1. NO(ads) on TiN(111) with oxygen termination (1 ML, next nitrogen sites) and an H:O ratio of 1:3 in the terminating layer, H being bound to O, molecular adsorption, coverage 1.08 nm⁻²: vdW-DF2 (remark: an idealized termination; a bond of the surface opens) shortest adsorbate–surface O–Ti distance 1.89 Å